Computed values

transition-state theory on r2SCAN+rVV10 (no better than guessing on published processes) gives the initial uptake of tetrakis(dimethylamido)molybdenum with no inhibitor on bare TiN(100) versus amorphous Al2O3 with 7.2 OH per nm² (precursor at 10 Pa) (remark: this method missed its lab check on sticking probabilities; first steps on ideal surfaces, not a film's selectivity; one patch of a glass that a learned potential made; the slab has a lower form; this approach missed its lab check on selectivity; uptake on TiN(100) may be too high) a lg of the uptake rate on TiN(100) relative to that on Al2O3, at 150 °C of 0.0, a lg of the uptake rate on TiN(100) relative to that on Al2O3, at 250 °C of 0.0 and a lg of the uptake rate on TiN(100) relative to that on Al2O3, at 350 °C of 0.3.